Calculated properties

rMS-RPBEl run on AgInHfS₃ (space group Cmcm, orthorhombic), (010) facet, 15.0 Å thick film finished: ionisation energy = 4.80 eV
r2SCAN meta-GGA run on Ga₄BAs₄Sb (space group R3m, rhombohedral), (112̄0) facet, 7.9 Å thick film finished: ionisation energy = 5.08 eV
BEEF-vdW run on AlBiSe, nanosheet finished: ionisation energy = 4.57 eV
DFT (PBEsol) run on MgLu₂TiO₆ (space group P2₁/c, monoclinic), (010) facet, 5.5 Å thick film finished: ionisation energy = 5.81 eV
DFT-LDA run on ordered Cd₀.₂₅Zn₀.₇₅S₀.₅Te₀.₅ (space group P3m1, trigonal), (112̄0) facet, 4.1 Å thick film finished: ionisation energy = 5.96 eV
DFT (PBEsol) run on InAlNSb (space group P3m1, trigonal), (112̄0) facet, 3.9 Å thick film finished: ionisation energy = 5.14 eV
sX-LDA run on MoSTe (space group Pmmn, orthorhombic), nanosheet, number of layers: 2 finished: ionisation energy = 5.47 eV
SCAN+rVV10 run on Sn₂GeS₂Se₄ (space group C2/m, monoclinic), nanosheet, 1L finished: ionisation energy = 6.19 eV
optPBE-vdW run on CaMnF₆ (space group C2/m, monoclinic), (100) facet, 3.9 Å thick film finished: ionisation energy = 7.70 eV
rev-vdW-DF2 run on Sb₂SeTe₂ (space group P1̄, triclinic), nanosheet, number of layers: 2 finished: ionisation energy = 5.10 eV
DFT (PBEsol) run on ordered RbCl₀.₈I₀.₂ (space group I4/mmm, tetragonal), (110) facet, 10.1 Å thick film finished: ionisation energy = 5.54 eV
HSE06 hybrid DFT run on Gd2ZrO5 (space group Cmcm), (001) surface, 5.4 Å film finished: ionisation energy = 4.71 eV
r2SCAN meta-GGA run on ordered In₀.₅Al₀.₅Se (space group P1̄, triclinic), (100) facet, 14.8 Å thick film finished: ionisation energy = 4.99 eV
DFT (PBEsol) run on SnN2 (space group Pa-3), (001) surface, 12.7 Å film finished: ionisation energy = 4.08 eV
HISS run on In3GaP3Sb (space group Amm2), (010) surface, 16.7 Å film finished: ionisation energy = 5.06 eV
DFT (PBEsol) run on ilmenite-type MgGeO₃, (101̄1) facet, 8.2 Å thick film finished: ionisation energy = 5.90 eV
HSE06 hybrid DFT run on Sn2HfF8, neutral Sn vacancy in a sheet, 33-atom cell (remark: doubtful) finished: ionisation energy = 8.03 eV
HISS run on CsHgBrI₂ (space group P2₁/m, monoclinic), (010) facet, 10.1 Å thick film finished: ionisation energy = 6.97 eV
N12 run on ordered Hf₀.₆Ti₀.₄S₂, nanosheet finished: ionisation energy = 6.11 eV
DFT (PBEsol) run on Ca3N2 (space group P-3m1), (10-11) surface, 17.8 Å film finished: ionisation energy = 2.43 eV
TM run on Li₂BaAs₂ (space group I4/mmm, tetragonal), (100) facet, 6.7 Å thick film finished: ionisation energy = 2.81 eV
DFT-LDA run on Cu₂HgGeS₂Te₂ (space group Fmm2, orthorhombic), (110) facet, 11.6 Å thick film finished: ionisation energy = 5.36 eV
DFT (PBEsol) run on ordered Mg₀.₄Cd₀.₄Zn₀.₂S (space group Imm2, orthorhombic), (100) facet, 6.0 Å thick film finished: ionisation energy = 5.88 eV
r2SCAN meta-GGA run on SnGe₈C (space group R3m, rhombohedral), (112̄0) facet, 7.9 Å thick film finished: ionisation energy = 4.64 eV
DFT (PBEsol) run on Ti₂GeO₆ (space group P4₂/mnm, tetragonal), (001) facet, 17.6 Å thick film finished: ionisation energy = 5.93 eV
HSE12 run on Ca₂PF (space group Pmmn, orthorhombic), (010) facet, 10.6 Å thick film finished: ionisation energy = 2.53 eV
DFT (PBEsol) run on RbSrCl₃ (space group Pnma, orthorhombic), (001) facet, 15.2 Å thick film finished: ionisation energy = 6.80 eV
DFT (PBEsol) run on ordered W₀.₄Mo₀.₆S₁.₈Se₀.₂, nanosheet (remark: doubtful) finished: ionisation energy = 5.71 eV
MGGAC run on ordered Si₀.₅Sn₀.₅ (space group I2₁3, cubic), (001) facet, H-terminated 10.7 Å slab finished: ionisation energy = 4.42 eV
r2SCAN+rVV10+SOC run on Pb₂SnSTe₂ (space group P3m1, trigonal), (112̄0) facet, 8.8 Å thick film finished: ionisation energy = 4.70 eV
r2SCAN meta-GGA run on BaGaAlTe₄ (space group P4/nbm, tetragonal), (100) facet, 8.4 Å thick film finished: ionisation energy = 5.72 eV
DFT-LDA run on ZnSnO₃ (space group Pnc2, orthorhombic), (010) facet, 15.6 Å thick film finished: ionisation energy = 6.30 eV